Calculated properties

Q: What does r²SCAN+rVV10 give for the etch step (*Ge)(*GeH)2Ge• + NF3(g) → (*Ge)(*GeH)2GeF + NF2(g) (the dangling bond taking F from NF3) on Ge(110) with a single hydrogen atom chemisorbed on each first-layer germanium atom (simulation box with 1.36 nm² in-plane area)?
A: The length of the new Ge-F bond in the product is 1.78 Å.